{"compound": "surface of amorphous HfO2, initially bare, with 0.8 HBr per nm² added", "system": "recoil ejection of Br from the surface, 5.534 eV Br recoil perpendicular to and away from the surface, outermost site, 1 Br–Hf surface bond, cell area 1.19 nm², 0 K, one run", "method": "r2SCAN molecular dynamics", "remark": "the fragment may still share charge with the slab where its flight was stopped; a learned potential made the glass", "kinetic energy of the bromine atom's motion normal to the surface at 14.8 fs into the trajectory [eV]": 4.86, "kinetic energy of the bromine atom's motion normal to the surface at 29.8 fs into the trajectory [eV]": 3.96, "kinetic energy of the bromine atom's motion normal to the surface at 47.8 fs into the trajectory [eV]": 3.14, "kinetic energy of the bromine atom's motion normal to the surface at 65.8 fs into the trajectory [eV]": 2.57, "kinetic energy of the bromine atom's motion normal to the surface at 86.8 fs into the trajectory [eV]": 2.12, "kinetic energy of the bromine atom's motion normal to the surface at 110.8 fs into the trajectory [eV]": 1.79}